Simulation summary

According to DFT-PBEsol, the (111) surface of L21 Fe2CrGa (Fm-3m) has an E_surf of 2.6 J/m2.
According to DFT-r2SCAN, the (001) surface of BiTiOsO6 (Pna21) (remark: may be polar) has an E_surf of 1.1 J/m2.
According to r²SCAN+rVV10, the (01-12) Cd3SeS2 surface (P-3m1) has an E_surf of 0.5 J/m2.
At the DFT-r2SCAN level, the (102) MnIrSi surface (Pnma) shows an E_surf of 2.1 J/m2.
According to DFT-r2SCAN, the (10-13) Mn3Ir surface (P6_3/mmc) has an E_surf of 1.9 J/m2.
According to DFT-r2SCAN, the (111) BeAlBO4 surface (Pc) (remark: may be polar) has an E_surf of 1.4 J/m2.
According to r²SCAN+U, the (110) alpha-MnMoO4-type CrVO4 surface (C2/m) has an E_surf of 0.7 J/m2.
According to DFT-r2SCAN, the (101) surface of MAB phase Mn2AlB2 (Cmmm) has an E_surf of 2.1 J/m2.
At the r²SCAN+rVV10 level, the (310) Sc4FePd3Sb4 surface (P-43m) shows an E_surf of 1.6 J/m2.
At the DFT-r2SCAN level, the (111) W4Tc surface (P4_2/mmc) shows an E_surf of 3.7 J/m2.
At the DFT-r2SCAN level, the (111) Li4Hg2O3 surface (C2/m) shows an E_surf of 0.4 J/m2.
At the DFT-r2SCAN level, the (100) zircon-type ScAsO4 surface shows an E_surf of 0.7 J/m2.
At the DFT-r2SCAN level, the (110) In2Cr2O7 surface (Cc) (remark: may be polar) shows an E_surf of 1.0 J/m2.
According to r²SCAN+rVV10, the (11-1) face of Mg2(CH2O2N)(BO3) (C2) has an E_surf of 0.7 J/m2.
At the DFT-r2SCAN level, the (0001) Ga2V3S6 surface (P-3m1) shows an E_surf of 0.0 J/m2.
According to DFT-r2SCAN, the (110) NaFePd6 surface (Fm-3m) has an E_surf of 1.4 J/m2.
According to DFT-r2SCAN, the (010) Pd2CoSi surface (Pnma) has an E_surf of 1.8 J/m2.
At the r²SCAN+rVV10 level, the (102) LiTlBr4 surface (I-4) shows an E_surf of 0.2 J/m2.
According to DFT-r2SCAN, the (01-12) surface of CaMgMnP2 (P3m1) has an E_surf of 0.9 J/m2.
At the r²SCAN+rVV10 level, the (110) surface of HgTe (P42/mnm) shows an E_surf of 0.2 J/m2.
At the r²SCAN+rVV10 level, the (100) Hg2PoTe surface (Cmmm) shows an E_surf of 0.2 J/m2.
According to DFT-r2SCAN, the (213) Fe5B3 surface (I4/mcm) has an E_surf of 2.6 J/m2.
At the DFT-r2SCAN level, the (103) surface of Mn2NbSb (I4/mmm) shows an E_surf of 1.1 J/m2.
According to DFT-r2SCAN, the (210) MgBe(SeO4)2 surface (P-4) (remark: perhaps lowered by a distortion) has an E_surf of 0.7 J/m2.